Calculated properties

Within r2SCAN+rVV10, (H3O)Ge2HBr2 (P3m1) is found to have a net magnetic moment of 0.00 μB/atom.
Within r2SCAN+rVV10, Pb(IO3)2 (Pbcn) is found to have a net magnetic moment of 0.00 μB/atom.
Na2GeWN4 (Pmn21, No. 31) was studied in DFT (r2SCAN), where its net magnetic moment equals 0.00 μB/atom.
Within DFT (r2SCAN), HgLi2SiTe4 (I-42m, No. 121) is found to have a net magnetic moment of 0.00 μB/atom.
Within DFT (r2SCAN), NiSi2AsP2 (Imm2, No. 44) is found to have a net magnetic moment of 0.00 μB/atom.
lithium nickel copper phosphide (Li2NiCuP2) (P-4m2, No. 115) was studied in DFT (PBEsol), where its net magnetic moment equals 0.00 μB/atom.
Within DFT (r2SCAN), SeO2 (Ama2) is found to have a net magnetic moment of 0.00 μB/atom.
the Ta-Cu-Ga compound TaCuGa (Cmcm, No. 63) was studied in DFT (r2SCAN), where its net magnetic moment equals 0.00 μB/atom.
Within DFT (PBE), the Li-Ga compound Li3Ga8 (Immm, No. 71) is found to have a net magnetic moment of 0.00 μB/atom.
Within hybrid DFT (HSE06), copper zinc oxide (Cu2ZnO2) (C222, No. 21) is found to have a net magnetic moment of 0.00 μB/atom.
the Ac-Pt compound AcPt3 (Pm-3m, No. 221) was studied in DFT (r2SCAN), where its net magnetic moment equals 0.00 μB/atom.
Li4(O2)F3 (R-3m) was studied in DFT (r2SCAN) (remark: the magnetic order is undecided), where its net magnetic moment equals 0.11 μB/atom.